Calculated properties

Crystal	Space group	Case	Method	Remark	Result
WTiSi3C5	P3m1	-2.4% uniaxial strain along [11-20]	DFT (r2SCAN)	doubtful: the cells may differ in a second way, such as a distortion that only some of them made, so their differences needn't come from the stated change	D(E) averaged from about 0.2 eV below to about 0.2 eV above E_F 0.220 states/eV per atom; total energy per atom referenced to zero strain 3.927 meV/atom; uniaxial stress (tension positive) -7.404 GPa
AgIn	P63/mmc	-	SCAN+rVV10	-	V/N 22 Å³ per atom
LaRu2Al2	I4/mmm	-	hybrid DFT (HSE06)	without LO-TO splitting	highest optical phonon frequency at Γ 363 cm⁻¹
Ti4RuCu	#123	lattice parameters set to Ti4RuAg values	DFT-PBEsol	-	c-axis resistivity–mean free path product 42.07 10⁻¹⁶ Ω m²